First-principles data

Within DFT (PBEsol), La3CoZn (C2/m) is found to have a smallest principal value of the phonon-limited resistivity tensor at 300 K of 109.02 μΩ cm, a ratio of the resistivity along the least conductive direction to that along the most conductive of 1.55, a phonon-limited electrical resistivity at 77 K from the Ziman formula of 30.18 μΩ cm, a temperature coefficient of the phonon-limited resistivity at 300 K of 0.341 % per K, a Drude transport lifetime τtr at T = 300 K of 6.0 fs and a plasma frequency (PBEsol) of 2.44 eV.

Within r2SCAN meta-GGA, Y2Rh3In5 (Cmc2_1) is found to have a smallest principal value of the phonon-limited resistivity tensor at 300 K of 33.21 μΩ cm.

LaNi2GeAs (P4/nmm) was studied in DFT (PBEsol), where its smallest principal value of the phonon-limited resistivity tensor at 300 K equals 20.52 μΩ cm, its ratio of the resistivity along the least conductive direction to that along the most conductive equals 1.41, its phonon-limited electrical resistivity at 77 K from the Ziman formula equals 3.91 μΩ cm, its temperature coefficient of the phonon-limited resistivity at 300 K equals 0.357 % per K, its Drude transport lifetime τtr at T = 300 K equals 11.5 fs and its plasma frequency (PBEsol) equals 4.32 eV.

MgZr3Zn4 (I4/mmm) was studied in r2SCAN meta-GGA, where its smallest principal value of the phonon-limited resistivity tensor at 300 K equals 31.24 μΩ cm.

Within r2SCAN meta-GGA, ErNi2Si2 (I4/mmm) is found to have a smallest principal value of the phonon-limited resistivity tensor at 300 K of 11.87 μΩ cm.

Tm2Al3 (Fdd2) was studied in r2SCAN meta-GGA, where its smallest principal value of the phonon-limited resistivity tensor at 300 K equals 43.51 μΩ cm.

Within r2SCAN meta-GGA, Mg5Ag (Amm2) is found to have a smallest principal value of the phonon-limited resistivity tensor at 300 K of 4.97 μΩ cm.

Fe7Ni2 (Fmmm) was studied in DFT (PBEsol), where its smallest principal value of the phonon-limited resistivity tensor at 300 K equals 6.67 μΩ cm, its average transport spin polarization P (phonon scattering only) equals 86 %, its magnitude of the mean spin polarization P of the phonon-limited conductivity equals 86 % and its highest spin polarisation of the phonon-limited conductivity along any direction equals 87 %.

Within r2SCAN meta-GGA, SrPd (Cmcm) is found to have a smallest principal value of the phonon-limited resistivity tensor at 300 K of 20.53 μΩ cm.

Nb2InC MAX phase was studied in r2SCAN meta-GGA, where its smallest principal value of the phonon-limited resistivity tensor at 300 K equals 19.94 μΩ cm.

LiMgIn (P63/mmc) was studied in r2SCAN meta-GGA, where its smallest principal value of the phonon-limited resistivity tensor at 300 K equals 13.68 μΩ cm.

Within DFT (PBEsol), Sc2AsTe (P6_3/mmc) is found to have a smallest principal value of the phonon-limited resistivity tensor at 300 K of 17.37 μΩ cm, a ratio of the resistivity along the least conductive direction to that along the most conductive of 8.56, a phonon-limited electrical resistivity at 77 K from the Ziman formula of 3.13 μΩ cm, a temperature coefficient of the phonon-limited resistivity at 300 K of 0.376 % per K, a Drude transport lifetime τtr at T = 300 K of 17.9 fs and a plasma frequency (PBEsol) of 3.33 eV.

rock-salt ScSe was studied in DFT (PBEsol), where its smallest principal value of the phonon-limited resistivity tensor at 300 K equals 40.73 μΩ cm, its ratio of the resistivity along the least conductive direction to that along the most conductive equals 1.00, its phonon-limited electrical resistivity at 77 K from the Ziman formula equals 7.93 μΩ cm, its temperature coefficient of the phonon-limited resistivity at 300 K equals 0.349 % per K, its Drude transport lifetime τtr at T = 300 K equals 3.2 fs and its plasma frequency (PBEsol) equals 6.11 eV.

MnP-type RhAs was studied in DFT (PBEsol), where its smallest principal value of the phonon-limited resistivity tensor at 300 K equals 40.59 μΩ cm, its ratio of the resistivity along the least conductive direction to that along the most conductive equals 2.26, its phonon-limited electrical resistivity at 77 K from the Ziman formula equals 8.71 μΩ cm, its temperature coefficient of the phonon-limited resistivity at 300 K equals 0.359 % per K, its Drude transport lifetime τtr at T = 300 K equals 9.5 fs and its plasma frequency (PBEsol) equals 3.11 eV.

La3Pt4 (R-3) was studied in DFT (PBEsol), where its smallest principal value of the phonon-limited resistivity tensor at 300 K equals 45.17 μΩ cm, its ratio of the resistivity along the least conductive direction to that along the most conductive equals 2.23, its phonon-limited electrical resistivity at 77 K from the Ziman formula equals 15.76 μΩ cm, its temperature coefficient of the phonon-limited resistivity at 300 K equals 0.341 % per K, its Drude transport lifetime τtr at T = 300 K equals 10.4 fs and its plasma frequency (PBEsol) equals 2.57 eV.

monoclinic V6C5 (C2/m) was studied in r2SCAN meta-GGA, where its smallest principal value of the phonon-limited resistivity tensor at 300 K equals 25.39 μΩ cm.

Within r2SCAN meta-GGA, LaPt5 (P6/mmm) is found to have a smallest principal value of the phonon-limited resistivity tensor at 300 K of 14.12 μΩ cm.

Ca3ZnO (I4/mcm) was studied in DFT (PBEsol), where its smallest principal value of the phonon-limited resistivity tensor at 300 K equals 45.48 μΩ cm, its ratio of the resistivity along the least conductive direction to that along the most conductive equals 1.15, its phonon-limited electrical resistivity at 77 K from the Ziman formula equals 9.47 μΩ cm, its temperature coefficient of the phonon-limited resistivity at 300 K equals 0.349 % per K, its Drude transport lifetime τtr at T = 300 K equals 8.9 fs and its plasma frequency (PBEsol) equals 3.41 eV.

Within DFT (PBEsol), MnCo5Al4 (R-3m) is found to have a smallest principal value of the phonon-limited resistivity tensor at 300 K of 34.74 μΩ cm, a magnitude of the mean spin polarization P of the phonon-limited conductivity of 0.00 % and a highest spin polarisation of the phonon-limited conductivity along any direction of 0.00 %.